Calculations on hcp yttrium with revPBE yield a local spin moment on Y of 0.00 μ_B.